Calculated properties

In₂GaAlSb₄ [Pm, No. 6] by DFT-PBEsol → formation energy -0.1 eV per atom
BaCaTi₂O₆ [P4mm, No. 99] by MACE-MPA-0+D3(BJ) (machine-learned potential) → formation energy -3.3 eV per atom
TiGe₂O₆ [C2, No. 5] by MACE-MPA-0 (machine-learned potential) → formation energy -2.3 eV per atom
YNbCoAu [Amm2, No. 38] by DFT-r2SCAN → formation energy -0.1 eV per atom
Fe3Co3Pt2 [Pmmm] by PET-OMat-S (machine-learned potential) → formation energy -0.1 eV per atom
BaSrTi₂O₆ [Fm-3m, No. 225] by DFT-PBEsol → formation energy -3.2 eV per atom
Mg₂CdZnSe₄ [P4mm, No. 99] by MACE-MPA-0 (machine-learned potential) → formation energy -0.8 eV per atom
HgCdSSe [Pmm2, No. 25] by PET-OMat-S (machine-learned potential) → formation energy -0.4 eV per atom
CoSi [Fm-3m, No. 225] by MACE-MPA-0 (machine-learned potential) → formation energy 0.1 eV per atom; vs experiment: CoSi (FeSi type, P213): formation enthalpy -24 kcal/mol, or -0.52 eV/atom
K₃VSi₂O₇ [Cmcm, No. 63] by PBE+U → formation energy -2.7 eV per atom
Cr₃FeSi₄ [R3, No. 146] by DFT-PBE → formation energy -0.3 eV per atom
PtAu [Imma, No. 74] by RPBE → formation energy 0.1 eV per atom
Mo₂Ti₂Si₃Ge [Pm, No. 6] by DFT-r2SCAN (remark: doubtful: it includes the strain energy of another functional's geometry) → formation energy -0.3 eV per atom
PbCdBr₄ [P2/m, No. 10] by DFT-PBE (remark: doubtful: it includes the strain energy of another functional's geometry) → formation energy -1.0 eV per atom
GaNbC₂ [P6₃mc, No. 186] by PET-OMAD-S (machine-learned potential) → formation energy 0.3 eV per atom
Ga₂SiO₅ [Pnnm, No. 58] by DFT-PBE → formation energy -2.2 eV per atom